{"compound": "clean Mo(110)", "system": "reaction MoCl5 → MoCl4* + Cl* at a full inhibitor layer of butyl(dimethylamino)dimethylsilane (bound by SiMe2(nBu)(NMe2) → SiC8H20N* + ½ H2; 2.0 per nm²), less one molecule per cell,, 1.54 nm² supercell, gas pressure 10 Pa", "method": "transition-state theory on optB88-vdW//r2SCAN+rVV10", "remark": "not checked against measurements; from a constrained structure, not a true saddle; its electronic state is in doubt; with estimated vibrations", "log10 of the rate constant of the reaction from the adsorbed state in s⁻¹ (400 °C)": 12.7}
{"compound": "NH₂/NH-terminated β-Si₃N₄(0001) (6.0 NH₂ nm⁻², 6.0 NH nm⁻²)", "system": "gain peak (mostly the scissor of NH2 bonded to Si) in the infrared difference spectrum (after less before, reacting groups only, field normal to the surface, 20 cm-1 line width) of the step N-H* + SiMe3Cl → N-SiMe2Cl* + CH4, 1.5 nm² supercell", "method": "r2SCAN+rVV10", "remark": "not checked against measurements; the product may have lower forms", "infrared intensity gained (per cell, as that of one line of the same height) [km/mol]": 5.9}